Computed values

Calculations on a shorted MIM capacitor with a wurtzite Al0.75Sc0.25N(0001) dielectric and Ni(111) electrodes (8 cation planes thick, ordered alloy with zigzag chains of the rarer cation, fcc Ni strained to fit the film, abrupt single-domain model) with r²SCAN+rVV10 (remark: not checked against measurements) yield an out-of-plane internal field E_int in the film (positive if parallel to the polarization) of 1.6 MV/cm. Calculations on an In atom (bonded to 5 O; 2.86 Å from the defect) at interstitial H (charge +1; as a hydroxyl; nearest metals Ga at 2.4 Å, In at 2.7 Å, Ga at 2.8 Å, In at 2.9 Å and In at 3.1 Å) in non-crystalline In-Ga oxide of metal composition In:Ga = 1:1 with r²SCAN (remark: not checked against measurements; a learned potential made the glass; includes a lasting rearrangement of the glass; without the cell's charged background, about 0.2 eV higher per unit of positive charge; with the core hole its sign may differ) yield an In 1s binding energy shift in the initial-state approximation, relative to the In mean in the pristine film of -0.01 eV and an initial-state In 1s core-level binding energy shift relative to the same atom in the defect-free structure of -0.05 eV.